Computed values

Task: estimate the G0W0 from HSE06 with spin-orbit coupling result for chalcopyrite cadmium tin arsenide.
Answer: signed inversion gap at the G0W0 level (negative when bands are inverted) 0.22 eV and G0W0 class margin 0.22 eV

Task: estimate the G0W0 from HSE06 with spin-orbit coupling result for PbSe2 (lead diselenide) (space group I4/mcm).
Answer: signed inversion gap at the G0W0 level (negative when bands are inverted) 1.28 eV and G0W0 class margin 1.28 eV

Task: estimate the G0W0 from HSE06 with spin-orbit coupling result for LiAlTi2N4 (space group P2/m).
Answer: signed inversion gap at the G0W0 level (negative when bands are inverted) 1.00 eV and G0W0 class margin 1.00 eV

Task: estimate the G0W0 from HSE06 with spin-orbit coupling result for RaTiS3 (space group P63/mmc).
Answer: signed inversion gap at the G0W0 level (negative when bands are inverted) 0.55 eV and G0W0 class margin 0.55 eV